DFT results

| formula | symmetry | method | remark | magnetic moment [μB per atom] |
|---|---|---|---|---|
| SiOSe | I212121 | r2SCAN+rVV10 | - | 0.00 |
| CaTiO2 | P6_3/mmc | r2SCAN+U | - | 0.00 |
| gallium antimonide-I | - | r2SCAN+rVV10 | - | 0.00 |
| Ca9In3O2 | P-3m1 | DFT-r2SCAN | the magnetic order is undecided | 0.02 |
| ScZr2Te2 | I4mm | r2SCAN+rVV10 | - | 0.00 |
| BaCu2 | P6/mmm | DFT-r2SCAN | - | 0.00 |
| Pt3Ga7 | Im-3m | DFT-r2SCAN | - | 0.00 |
| InGaTeSe | P6_3mc | HSEsol | - | 0.00 |
| KNa3Mg2Si2S8 | P222 | r2SCAN+rVV10 | - | 0.00 |
| InWN2 | P6_3/mmc | DFT-PBEsol | - | 0.00 |
| magnesium titanate | C2/m | r2SCAN+U | - | 0.00 |
| Ag3Al5Se9 | Pna2_1 | r2SCAN+rVV10 | - | 0.00 |
| Cu2Al2Te3Se | Fmm2 | r2SCAN+rVV10 | - | 0.00 |
| Ca3LaIr | Cmcm | DFT-r2SCAN | - | 0.00 |
| Ba3GaN3HF | Pnma | DFT-r2SCAN | - | 0.00 |
| ReAlGe | P4/nmm | DFT-r2SCAN | - | 0.00 |
| AgSi2P3 | Cc | r2SCAN+rVV10 | - | 0.00 |
| CaBeSi | P-6m2 | r2SCAN+rVV10 | - | 0.00 |
| LaTiN2 | P4/nmm | DFT-r2SCAN | - | 0.00 |
| dichromium nitride | P2_1/c | DFT-r2SCAN | - | 0.00 |
| Hf3ZrB4N | Pmmm | DFT-PBEsol | - | 0.00 |
| BaSn5S6 | P2_1 | r2SCAN+rVV10 | - | 0.00 |
| U2Mn2C3 | C2/m | DFT-r2SCAN | - | 0.00 |
| MgPd3O4 | Pm-3n | DFT-HSE06 | - | 0.00 |
| RuSiSe | Pmn21 | DFT-r2SCAN | - | 0.00 |
| Mn2TiO6 | P-31m | DFT-r2SCAN | the magnetic order is undecided | 0.67 |
| zincblende silver iodide | - | r2SCAN+rVV10 | - | 0.00 |
| MgZr3C | Pm-3m | DFT-r2SCAN | - | 0.00 |
| nickel phosphorus triselenide | C2/m | r2SCAN+rVV10 | - | 0.00 |
| Zn2AlTaN4 | I-4 | DFT-HSE06 | - | 0.00 |
| NaAg3In4S8 | R-3m | DFT-HSE06 | - | 0.00 |
| Li3SnGe2 | Cmmm | rev-vdW-DF2 | - | 0.00 |